{"formula": "Cs2PbBi2", "sg": "C2/m", "case": "(31-1) surface", "xc": "r²SCAN+rVV10", "surface energy per unit area [J m-2]": 0.3}